Computed values

Al₂PSb(112̄0) (R3m), 12.4 Å film | GGA-PBE | E_surf 0.5 J m⁻²
IrCoGeSi(100) (P2₁), 4.6 Å film | r²SCAN+rVV10 | density of states within about 0.2 eV of the Fermi energy 0.493 states/eV per atom
CuPt-ordered InGaAs₂(112̄0) (R3m), 6.2 Å film | r²SCAN+D4 | IP 5.2 eV
NbSiC2 (P3m1), (11-20) surface, 4.8 Å film | SevenNet-l3i5 (machine-learned potential) | E_surf 1.6 J m⁻²